[HSE06 (relaxed in HSE06)] H_O defect, a single H in place of O, in a-InGaZnO4 (remark: a learned potential made the glass; not checked against measurements; in r2SCAN it would probably ionise first at some sites): σ over sites of the lowest single-hop barrier for metal-bonded H to hydroxyl, charge +1 = 0.27 eV, site-to-site variation (standard deviation) of the lowest single-step migration energy, H moving among metals at charge +1 = 0.64 eV